{"formula": "TiNbMoP3", "sg": "R3", "xc": "HSE06", "volume [Å³/atom]": 14.9}
{"formula": "Pd4AuIn", "sg": "P-1, #2", "xc": "SG4", "density of states N(E) averaged over approximately EF ± 0.4 eV [states/eV per atom]": 0.632}